## the reaction Ru(EtCp)(dmpd)* → Ru(EtCp)* + dmpd* on Ru(0001) precovered with 5.0 O per nm², 1.59 nm² cell, dmpd: 2,4-dimethylpentadienyl
RPBE//rev-vdW-DF2 results
remark: the barrier may be too high, as the path starts above the reactants' lowest state; the path may rise further; only an estimate, as no saddle converged; the reactant is unbound in this method, so this means little
E_TS − E_IS, with the adsorbed reactant as initial state: 2.82 eV

## the reaction cyclo[CH(CH2CH3)CH2CH2CH2CH2]* → cyclo[C(CH2CH3)CH2CH2CH2CH2]* + H* on Mo(110)
RPBE//rev-vdW-DF2 results
remark: the reactant is unbound in this method, so this means little
E_TS − E_IS, with the adsorbed reactant as initial state: 1.19 eV

## reaction RhCp(CO)2* → RhCp(CO)* + CO* on Rh(111)
RPBE//rev-vdW-DF2 results
remark: it probably has a faster way to split
E_TS − E_IS, with the adsorbed reactant as initial state: 0.03 eV
transition-state energy relative to the gas-phase reactant: -1.39 eV